r2SCAN meta-GGA run on Al7Sb5As2 in R3m, -2% biaxial strain in the (0001) plane finished: lattice parameter a = 4.187 Å, unit-cell parameter c = 74.08 Å, density = 4.197 g cm⁻³, average distance from each atom to its closest neighbor = 2.564 Å, shortest Sb–neighbor distance in the first coordination shell = 2.612 Å, d_max from Sb to its first coordination shell = 2.668 Å
HSE06+D3(BJ) run on C₁₆H₄Cl₄N₄ in P-1, triclinic, (010) in-plane biaxial strain of +1%, no out-of-plane cell relaxation finished: theoretical lowest direct bandgap = 2.304 eV
r2SCAN meta-GGA run on Al₅Ag₃ in Cm, monoclinic, +2% (001) biaxial strain finished: density of electronic states g(E) within roughly 0.2 eV on either side of the Fermi level = 0.270 states/eV per atom, energy relative to the unstrained structure = 6.519 meV atom⁻¹, average in-plane stress (tensile positive) = 2.821 GPa
PBEsol+SOC run on CmO₂ in Fm-3m, cubic, -1% (111) biaxial strain (remark: doubtful) finished: density of electronic states g(E) within roughly 0.2 eV on either side of the Fermi level = 0.582 states/eV per atom
HSE06+D3 run on SbTeBr in P3m1, trigonal finished: energy at which optical absorption first reaches 10 per micrometre = 2.134 eV, R at 589 nm = 35.52 %, n at 589 nm = 3.896, imaginary part of the refractive index at 589 nm = 0.447, n at 193 nm = 0.865, imaginary part of the refractive index at 193 nm = 1.934
SevenNet-l3i5 (machine-learned potential) run on RuLa₂SrO₆ in R-3, rhombohedral finished: formation enthalpy = -2.52 eV atom⁻¹
MACE-MPA-0 (machine-learned potential) run on Sb₂RuFeO₆ in P4/mmm, tetragonal finished: softest optical mode frequency at q = 0 (negative if unstable) = -317.0 cm-1
rVV10 run on C4H10N2O4 in Pccn, -1% biaxial strain in the (010) plane finished: effective mass of electrons = 3.42 m_e